Compound  Symmetry  Functional  Theoretical band gap [eV]  experiment
Ga2Th  I41/amd  r2SCAN+rVV10  0.00  band gap = 0 eV (Cc type, tetragonal, a metal, no gap)
Al2CaO4  P21/m  HSE06  6.92  -
Ag3HS2  R-3m  GW (G₀W₀@r2SCAN)  2.67  -
RbInAl2Te4  I422  HSE06  2.64  -
Hg2Sb3Cl  C2/c  HSE06  1.17  -
Nb2SrBa3O9  P63/m  r2SCAN+rVV10  4.10  -
AuLuO2  R-3m  DD-r2SCANH with spin-orbit coupling  3.76  -
rocksalt PbTe  -  HSE06  1.15  band gap = 0.29 eV (NaCl type, at L)
AlLiRb2F6  I4/mmm  HSE06  9.36  -
ThSr3N3H  Pm-3m  HSE06  1.81  -
NaCuS  Pnma  HSE06  2.53  -
In2CdI4  I-42m  HSE06  1.14  -
Bi2TeS2  R3m  HSE06  1.33  -
TiNbSn  Pnma  r2SCAN  0.00  -
MgYCI  P-3m1  HSE06+D3  2.14  -
GaCsSe2-mC16  -  DD-r2SCANH with spin-orbit coupling  4.41  -